Calculated properties

hydroxylated α-cristobalite SiO2(101) (single silanols, 4.9 OH/nm²), band of the symmetric C-H stretch of CH3 bonded to C (one mode per cell) at the reacting site after the step O-MoCl4* + BEt3 → O-MoEtCl3* + BEt2Cl (earlier: MoCl5 binds at O-H and loses Cl as HCl), 1.6 nm² per periodic cell by rev-vdW-DF2 (remark: not checked against measurements; the product may have lower forms) -> IR intensity per cell with the field normal to the surface 0.2 km/mol